{"compound": "TaIrAl2", "space_group": "#119", "system": "uniaxial strain ∥ [110]: -2.4%", "method": "revTPSS", "total density of states (TDOS) at EF [states/eV per atom]": 0.549, "mean carrier speed at the Fermi energy [10⁵ m/s]": 3.603}
{"compound": "HgSbSe2", "space_group": "#156", "method": "GGA-PBE", "ρ [g cm⁻³]": 5.668, "mean nearest-neighbour (NN) spacing [Å]": 2.739, "lattice parameter along the a axis [Å]": 4.845, "lattice constant c [Å]": 6.920, "average Hg-site bond length (4 nearest neighbors) [Å]": 2.915}